First-principles data

wurtzite AlN with Zn on 12.5% of the cation sites and Zr on 12.5% of the cation sites, stress-free, one quasi-random Al36Zn6Zr6N48 cell, uniform polarization reversal through the layered hexagonal structure by r2SCAN+rVV10 (remark: this method missed its lab check; real films switch at far lower fields) → ideal coercive field from the steepest point of the switching energy profile, forward 21.7 MV/cm, intrinsic Ec from the steepest slope of the path (backward) 22.0 MV/cm
magnesium- and tantalum-codoped wurtzite GaN, with 33.3% and 16.7% of cation sites occupied, respectively, fully relaxed, one Ga24Mg16Ta8N48 SQS, uniform switching through the layered hexagonal (P6_3/mmc) structure by r2SCAN (remark: the same calculation in r2SCAN+rVV10 missed its lab check; real films switch at far lower fields) → ideal coercive field from the steepest point of the switching energy profile, forward 13.6 MV/cm, intrinsic Ec from the steepest slope of the path (backward) 16.3 MV/cm
polar orthorhombic (Pca21) HfO2 with uncompensated vacancies on 1.56% of the O sites, (111) film at 0% biaxial strain, Hf32O63 cell, uniform polarization reversal with the polar and spacer layers swapping roles by r2SCAN (remark: the same calculation in r2SCAN+rVV10 missed its lab check; another path to the same state is lower; real films switch at far lower fields) → ideal coercive field from the steepest point of the switching energy profile, forward 14.8 MV/cm, intrinsic Ec from the steepest slope of the path (backward) 13.5 MV/cm
magnesium- and tantalum-codoped wurtzite AlN, with 16.7% and 8.33% of cation sites occupied, respectively, Al36Mg8Ta4N48 SQS (one configuration), (0001) film strained biaxially by -2%, homogeneous +P to -P or reverse switching through the layered hexagonal structure by PBEsol (remark: the same calculation in r2SCAN+rVV10 missed its lab check; real films switch at far lower fields) → ideal coercive field from the steepest point of the switching energy profile, forward 36.8 MV/cm, intrinsic Ec from the steepest slope of the path (backward) 35.3 MV/cm
Sc-doped wurtzite AlN with Sc on 27.1% of cation sites, Al35Sc13N48 SQS (one configuration), (0001) film strained biaxially by 0%, homogeneous +P to -P or reverse switching through the layered hexagonal structure by r2SCAN (remark: the same calculation in r2SCAN+rVV10 missed its lab check; real films switch at far lower fields) → ideal coercive field from the steepest point of the switching energy profile, forward 26.9 MV/cm, intrinsic Ec from the steepest slope of the path (backward) 26.5 MV/cm
Hf0.75Zr0.25O2 in the polar orthorhombic Pca2_1 phase, stress-free, one Hf24Zr8O64 SQS, homogeneous ferroelectric reversal along the tetragonal-mediated path by r2SCAN (remark: the same calculation in r2SCAN+rVV10 missed its lab check; real films switch at far lower fields) → ideal coercive field from the steepest point of the switching energy profile, forward 17.0 MV/cm, intrinsic Ec from the steepest slope of the path (backward) 16.7 MV/cm
Ca-doped polar orthorhombic HfO2 (Pca2₁) with Ca on 3.12% of cation sites and charge-compensating vacancies on 1.56% of O sites, ε = -3% (biaxial), (111) film, Hf31CaO63 SQS supercell, uniform P reversal, oxygen moving across the cation planes via a Pbcm structure by r2SCAN (remark: the same calculation in r2SCAN+rVV10 missed its lab check; real films switch at far lower fields) → ideal coercive field from the steepest point of the switching energy profile, forward 17.6 MV/cm, intrinsic Ec from the steepest slope of the path (backward) 21.6 MV/cm
polar orthorhombic (Pca21) ZrO2 with Y on 6.25% of the cation sites and Nb on 6.25% of the cation sites, ε = -2% (biaxial), (001) film, Zr28Y2Nb2O64 SQS supercell, uniform P reversal, oxygen moving across the cation planes via a Pbcm structure by LDA (remark: the same calculation in r2SCAN+rVV10 missed its lab check; real films switch at far lower fields) → ideal coercive field from the steepest point of the switching energy profile, forward 16.4 MV/cm, intrinsic Ec from the steepest slope of the path (backward) 16.5 MV/cm